r²SCAN + SOC predicts that conduction electrons in BABF (BaAl(BO3)F2) (space group #176) has a max. power factor/τ (T = 300 K) of 9.3 ×10¹⁰ W/(m K² s), a max. power factor/τ (T = 600 K) of 27 ×10¹⁰ W/(m K² s) and a max. power factor/τ (T = 900 K) of 41 ×10¹⁰ W/(m K² s).

r²SCAN+U and HSE06 predicts that MoO(PO4) (space group #9) (remark: signs depend on the cell's orientation) has a piezoelectric constant e31 of 0.05 C m⁻², a piezoelectric constant e32 of -0.03 C m⁻², a piezoelectric constant e33 of 1.07 C m⁻² and a piezoelectric constant e35 of 0.94 C m⁻².

HSE06 + SOC gives positive charge carriers (holes) in Ag2Bi2O2SeS (space group #99) a max. power factor/τ (T = 300 K) of 21 ×10¹⁰ W/(m K² s), a max. power factor/τ (T = 600 K) of 48 ×10¹⁰ W/(m K² s) and a max. power factor/τ (T = 900 K) of 65 ×10¹⁰ W/(m K² s).

r²SCAN gives the gold vanadium oxide AuV3O9 (space group #15) an ε_∞ of 4.48, a lattice contribution to the static dielectric constant of 3.50, an optical refractive index of 2.12, a birefringence of 0.252, a below-gap reflectance of 0.128 and an electronic polarizability volume of 27.5 Å³ per formula unit.